Simulation summary

## InAl5As4P2 (P3m1)
SCAN results
effective mass of electrons: 0.39 m_e